Calculated properties

ordered Bi₂Te₁.₅Se₁.₅ (R-3m, No. 166) was studied in GFN1-xTB (tight binding) (remark: doubtful: the cell and its end members may not have kept one structure), where its energy relative to the composition-weighted average of Bi₂Te₃ and Bi₂Se₃ in their R-3m forms equals -0.729 meV/atom.

Within RPBE, distrontium copper trioxide (Sr₂CuO₃) (Immm, No. 71) is found to have a N(E) within ~0.4 eV of E_F of 0.140 states/eV per atom.

tetragonal ferrous telluride was studied in SevenNet-0 (machine-learned potential) (remark: doubtful: it includes the strain energy of another functional's geometry), where its formation energy equals -0.11 eV per atom.

Within PET-MAD-S 1.6 (machine-learned potential), the (11-20) surface of NbVN2 (P3m1) (6.2 Å film) is found to have a surface energy γ of 1.68 J m⁻².